## BaBi2V4O16 (space group P-3, #147)
r2SCAN+rVV10 results
total magnetic moment per atom: 0.0 μ_B/atom

## La3SmInSbAs3 (space group P4/nmm)
r2SCAN results
mass per unit volume: 6.36 g/cm^3
formation energy with respect to competing phases: 31 meV per atom
total DOS at the Fermi energy: 0.17 per eV per atom

## Fe2RuHg (space group P4_2/mcm, #132)
r2SCAN results
bulk modulus K: 143 GPa

## Rb2Na4MgSc4HfO12 (space group Pmma, #51)
HSE06 results
volume per atom: 13 Å³/atom

## Sc2AlSi2 (space group P4/mbm)
r2SCAN results
formation energy from the elements: -0.7 eV per atom

## Fe5GaB2 (space group I4/mcm)
r2SCAN results
total magnetic moment per atom: 1.5 μ_B/atom

## CdSb2O4 (space group P4_2/mbc, #135)
HSE06 results
calculated Eg: 3.7 eV

## TlV4S8 (space group R3m, #160)
r2SCAN results
volume per atom: 23 Å³/atom

## La2IrI2 (space group P-3m1, #164), (0001) surface plane, slab: large
r2SCAN results
H adsorption energy (r2SCAN): -0.42 eV
ΔE_CO* (r2SCAN): -0.02 eV
difference in adsorption energy (H minus CO) at the r2SCAN level: -0.40 eV

## K2Mo6Se3S3 (space group P-3, #147)
r2SCAN+rVV10 results
mass per unit volume: 5.41 g/cm^3
formation energy with respect to competing phases: 2 meV per atom
crystal binding energy relative to isolated atoms: 4.82 eV per atom

## Ag16Al16GeTe7S24 (space group P2, #3)
r2SCANh results
volume per atom: 23 Å³/atom

## Hf2PbN (space group P6_3/mmc, #194)
r2SCAN results
G: 64 GPa
Young's modulus: 168 GPa